Simulation summary

Cd4 S2 Se1 Te1 in No. 38, under biaxial strain of -0.8% in the (100) plane
functional: Stillinger-Weber (force field)
energy relative to the unstrained cell: 1.227 meV/atom
mean in-plane stress, positive in tension: -0.886 GPa

As4 La5 Sb1 in No. 139, under biaxial strain of -0.75% in the (001) plane
functional: PET-OMat-S (machine-learned potential)
energy relative to the unstrained cell: 1.731 meV/atom
mean in-plane stress, positive in tension: -1.211 GPa

SrAg2Si2 in I4/mmm, +1% biaxial strain in the (001) plane
functional: PET-OMAD-S (machine-learned potential)
energy relative to the unstrained cell: 1.282 meV/atom
mean in-plane stress, positive in tension: 1.101 GPa

Au4 Cu3 In1 in No. 139, uniaxial strain ε = +2.4% along [100]
functional: r²SCAN
remark: doubtful
energy relative to the unstrained cell: -0.140 meV/atom

Co2 Hg1 Rh1 Sc4 in No. 166, under biaxial strain of -1.2% in the (0001) plane
functional: r²SCAN
remark: doubtful
energy relative to the unstrained cell: 2.989 meV/atom
mean in-plane stress, positive in tension: -2.313 GPa

Hf3 O1 Pb1 in No. 63, under biaxial strain of -3% in the (010) plane
functional: PET-OMAD-S (machine-learned potential)
energy relative to the unstrained cell: 21.45 meV/atom
mean in-plane stress, positive in tension: -5.697 GPa

B19 TiAu, uniaxial strain ε = +1.5% along [010]
functional: PET-OMat-S (machine-learned potential)
energy relative to the unstrained cell: 0.700 meV/atom
uniaxial stress, positive in tension: 0.938 GPa

Ag1 Ba1 Bi1 Sr1 in No. 216, under biaxial strain of +2% in the (111) plane
functional: AM05
energy relative to the unstrained cell: 5.126 meV/atom
mean in-plane stress, positive in tension: 1.184 GPa

nickel trialuminide in No. 47, under biaxial strain of -1.6% in the (001) plane
functional: PET-OMAD-S (machine-learned potential)
energy relative to the unstrained cell: 3.397 meV/atom
mean in-plane stress, positive in tension: -2.324 GPa

SrPbGe2O6 in Fm-3m, -0.75% uniaxial strain along [111]
functional: PBEsol
energy relative to the unstrained cell: 0.738 meV/atom
uniaxial stress, positive in tension: -2.618 GPa

Au1 Pd2 Pt1 in No. 123, under biaxial strain of +2% in the (001) plane
functional: r²SCAN+SOC
remark: doubtful
energy relative to the unstrained cell: 4.793 meV/atom

hafnium(IV) oxide in No. 60, uniaxial strain ε = +0.75% along [001]
functional: r²SCAN
energy relative to the unstrained cell: 0.455 meV/atom
uniaxial stress, positive in tension: 1.755 GPa

silver orthothiophosphate in No. 31, uniaxial strain ε = -2.4% along [010]
functional: PET-OMat-S+D3(BJ) (machine-learned potential)
energy relative to the unstrained cell: 2.111 meV/atom
uniaxial stress, positive in tension: -1.252 GPa

LaY2Co2B2O3 in I4/mmm, +1% biaxial strain in the (001) plane, other dimensions held
functional: PET-OMat-S (machine-learned potential)
energy relative to the unstrained cell: 2.590 meV/atom
mean in-plane stress, positive in tension: 3.230 GPa

HgZn4S3Se2 in Imm2, -2.4% biaxial strain in the (100) plane
functional: PBEsol
energy relative to the unstrained cell: 9.816 meV/atom
mean in-plane stress, positive in tension: -2.934 GPa

Ce1 Ni2 P2 in No. 139, under biaxial strain of +0.8% in the (100) plane
functional: PBEsol
energy relative to the unstrained cell: 1.639 meV/atom
mean in-plane stress, positive in tension: 2.272 GPa

Ru3Al2Si in Cmmm, +3% biaxial strain in the (100) plane
functional: MACE-MPA-0 (machine-learned potential)
energy relative to the unstrained cell: 28.57 meV/atom
mean in-plane stress, positive in tension: 10.63 GPa

Ba1 O8 Se2 Tl2 in No. 166, [0001]–[11-20] shear strain: +1.8%
functional: r²SCAN
energy relative to the unstrained cell: 0.246 meV/atom
shear stress: 0.257 GPa

scheelite zirconium orthogermanate, [100]–[001] shear strain: +6.75%
functional: rigid-ion Morse (force field)
energy relative to the unstrained cell: 13.35 meV/atom
shear stress: 5.933 GPa

η2-AlCu, under biaxial strain of +2.25% in the (001) plane
functional: r²SCAN
remark: doubtful
energy relative to the unstrained cell: 9.828 meV/atom

CsK2TlCl4 in P2/m, +1% biaxial strain in the (010) plane
functional: PET-OMat-S (machine-learned potential)
energy relative to the unstrained cell: 0.563 meV/atom
mean in-plane stress, positive in tension: 0.254 GPa

As1 K1 Rb2 in No. 194, (0001) biaxial strain, ε∥ = +1%, ε⊥ = 0
functional: MACE-MPA-0 (machine-learned potential)
energy relative to the unstrained cell: 0.962 meV/atom
mean in-plane stress, positive in tension: 0.352 GPa

TiMo4Al in C2/m, +1.5% uniaxial strain along [001]
functional: PET-OMat-S (machine-learned potential)
energy relative to the unstrained cell: 2.436 meV/atom
uniaxial stress, positive in tension: 3.287 GPa

C1 N1 V1 W1 in No. 156, uniaxial strain ∥ [1-100]: +1.6%, transverse dimensions constant
functional: MACE-MPA-0 (machine-learned potential)
energy relative to the unstrained cell: 3.218 meV/atom
uniaxial stress, positive in tension: 6.645 GPa